First-principles data

Within phonons at Γ and the response to a field (r2SCAN), sulvanite-type Cu3TaTe4 (temperature: 600, bands: hse06, carriers: holes, doping: 19) is found to have a zero-frequency dielectric constant ε(0) given to AMSET of 8.8 and an effective polar-mode energy Epo of 17 meV.